DFT results

## the aqueous cleavage of the Si-N bond of Si(NHSiH3)2(OH)-NHSiH3 (a cluster model of silicon nitride) by HF with acetic acid, 3 further explicit waters, etchant at 1 mol/L, its parts already together, associative path
ωB97M-V/C-PCM//B3LYP-D4 results
remark: this method missed its lab check; ωB97M-V's Si-N barriers are far below those from measured etch rates
activation free energy at 25 °C (largest rise from the reactants or any earlier minimum): 43.1 kJ/mol
base-10 logarithm of the per-bond Eyring rate in s⁻¹ at 25 °C and a pre-associated etchant concentration of 1 mol L⁻¹: 5.2

## breaking of the Ge-Si bond in a cluster model of SiGe, GeH(OH)2-SiH3, on reaction with F⁻ in the aqueous phase, 3 further explicit waters, etchant at 1 mol/L, associative path
r²SCAN-D4/SMD//B3LYP-D4 results
remark: this method missed its lab check; ωB97M-V's barriers for Ge and SiGe are far above those from measured etch rates
activation free energy at 25 °C (largest rise from the reactants or any earlier minimum): 123.9 kJ/mol
decadic logarithm of the Eyring–Polanyi rate per bond in s⁻¹ at 25 °C with etchant at 1 mol dm⁻³: -8.9

## OH⁻ attack on a Ge(OH)2F-SiH3 cluster representing SiGe with Ge–Si bond rupture in aqueous medium, 3 further explicit waters, etchant at 1 mol/L, an alternative to the lowest path found, associative path
ωB97M-V/C-PCM//B3LYP-D4 results
remark: this method missed its lab check; ωB97M-V's barriers for Ge and SiGe are far above those from measured etch rates
activation free energy at 25 °C (largest rise from the reactants or any earlier minimum): 110.9 kJ/mol

## Si–Si bond-breaking reaction of Si(OH)3-SiH3, a cluster model for silicon, with HF plus HCl in water, 3 further explicit waters, etchant at 1 mol/L, its parts already together, associative path
ωB97M-V/SMD//B3LYP-D4 results
remark: this method missed its lab check
activation free energy at 25 °C (largest rise from the reactants or any earlier minimum): 89.3 kJ/mol
base-10 logarithm of the per-bond Eyring rate in s⁻¹ at 25 °C and a pre-associated etchant concentration of 1 mol L⁻¹: -2.9